When the AuEuAs (10-10) surface (space group No. 194) (outermost layer AuAs, subsurface 2 Eu) is calculated with r2SCAN meta-GGA, the work function is 4.62 eV.
When the AlV2C MAX phase (0001) surface (space group No. 194) (outermost layer V, subsurface C) is calculated with r2SCAN meta-GGA, the work function is 4.81 eV.